(101) surface of α-cristobalite SiO2 with 4.9 Q³ silanols per nm², reaction O-H* + B(NMe2)3 → O-B(NMe2)2* + HNMe2 (first ligand exchange), 1.63 nm² surface cell | r2SCAN+rVV10 (remark: charges from the smooth valence density) | net charge on the reacting O atom from Bader analysis of the transition state: -1.53 e | net charge on the reacting H atom from Bader analysis of the transition state: 0.49 e | net charge on the reacting B atom from Bader analysis of the transition state: 2.23 e | net charge on the reacting N atom from Bader analysis of the transition state: -1.34 e